## Y$_3$InS [Pnma, orthorhombic]
r²SCAN+rVV10 results
magnetic moment per atom: 0.0 μB/atom

## franklinite (ZnFe$_2$O$_4$)
AM05 results
magnetic moment per atom: 0.3 μB/atom

## K$_3$O [R$\bar{3}$, rhombohedral]
r²SCAN+rVV10 results
magnetic moment per atom: 0.0 μB/atom

## SrMn2PN2 [P21]
r²SCAN results
magnetic moment per atom: 0.3 μB/atom

## Ca$_8$ZnIn$_2$ [Immm, orthorhombic]
r²SCAN results
magnetic moment per atom: 0.0 μB/atom

## KCo(SeO$_4$)$_2$ [P$\bar{3}$, trigonal]
r²SCAN+U results
magnetic moment per atom: 0.0 μB/atom

## Fe$_5$Al$_4$Si [P4/mmm, tetragonal]
r²SCAN results
magnetic moment per atom: 0.3 μB/atom

## Mo$_2$SbO$_8$ [C2/m, monoclinic]
r²SCAN+U+rVV10 results
magnetic moment per atom: 0.0 μB/atom

## Ba$_2$IrGe [Cm, monoclinic]
r²SCAN+rVV10 results
magnetic moment per atom: 0.0 μB/atom

## SrNiN [P4/mmm, tetragonal]
r²SCAN results
magnetic moment per atom: 0.0 μB/atom

## La$_3$AgO [Cmcm, orthorhombic]
r²SCAN+rVV10 results
magnetic moment per atom: 0.0 μB/atom

## ZnFe(O$_2$)F$_5$ [Imma, orthorhombic]
r²SCAN+U results
magnetic moment per atom: 0.2 μB/atom

## Ba3AlO4 [Pnma]
r²SCAN results
magnetic moment per atom: 0.0 μB/atom

## Sr$_2$CaZn [P4mm, tetragonal]
r²SCAN results
magnetic moment per atom: 0.0 μB/atom

## Li2IrO3 [P-1]
r²SCAN results
magnetic moment per atom: 0.0 μB/atom

## Ba3Pd6Al2 [Im-3m]
r²SCAN results
magnetic moment per atom: 0.0 μB/atom

## V3Co2Pt2 [Cmmm]
r²SCAN results
magnetic moment per atom: 0.0 μB/atom

## La2Rh [P-3m1]
r²SCAN+rVV10 results
magnetic moment per atom: 0.0 μB/atom

## La$_3$IrBr$_3$ [I4$_1$32, cubic]
r²SCAN+rVV10 results
magnetic moment per atom: 0.0 μB/atom

## Rb$_8$I$_3$Cl$_4$ [C2/m, monoclinic]
r²SCAN+rVV10 results
magnetic moment per atom: 0.0 μB/atom

## Ba$_4$Pt$_2$Zn$_3$ [C2/m, monoclinic]
r²SCAN results
magnetic moment per atom: 0.0 μB/atom

## La$_2$Sc$_2$Ge$_2$N [I4/mmm, tetragonal]
r²SCAN results
magnetic moment per atom: 0.0 μB/atom